Crystal, Space group, Case, Functional, Remark, γ_surf [J m⁻²]
CdZnSe2 (cadmium zinc selenide), "Pmn2_1, no. 31", "(100)-oriented surface, 8.2-Å-thick slab", rev-vdW-DF2, doubtful: it includes the strain energy of another functional's geometry, 0.37
Sc3NiGa3Ge2 (scandium nickel gallium germanide), "P-62m, no. 189", "(10-10)-oriented surface, 22.9-Å-thick slab", PBEsol, -, 1.16
Mg3Ge2 (magnesium germanide), "P4_32_12, no. 96", "(100)-oriented surface, 8.0-Å-thick slab", LDA, doubtful: it includes the strain energy of another functional's geometry, 0.75
Yb-Ag-Bi compound YbAgBi, "P6_3mc, no. 186", "(10-10)-oriented surface, 8.3-Å-thick slab", HSE06, doubtful: it includes the strain energy of another functional's geometry, 0.78
Ba3MnO6Sb2, "P-3m1, no. 164", "(10-10)-oriented surface, 15.0-Å-thick slab", PBEsol, -, 0.61
BiTeS, C2/m, "(110) surface, 12.3 Å film", PBEsol, -, 0.32
Ba-Rh-In compound BaRh2In, "R-3m, no. 166", "(10-10)-oriented surface, 4.0-Å-thick slab", r2SCAN, -, 1.03
V4Rh, C2/m, "(001) surface, 13.1 Å film", HSE06, doubtful: it includes the strain energy of another functional's geometry, 3.03